Calculated properties

With PBEsol ΔSCF on r2SCAN+rVV10 geometries, we obtain for a surface Ga atom (bonded to 3 O, and to Cl of the adsorbate; level with the adsorbate-free surface's top heavy atom) beside reacted Cl2 (split into Cl (on O) and Cl (on Ga)) on bare β-Ga2O3(010) (coverage 0.73 per nm²) (remark: its lab check passed, but had no case like this; the surface is metastable, as it has a lower form; other products may be lower) a gallium 2p3/2 core-electron binding energy shift (ΔCEBE) from the same level in the substrate of 1.01 eV.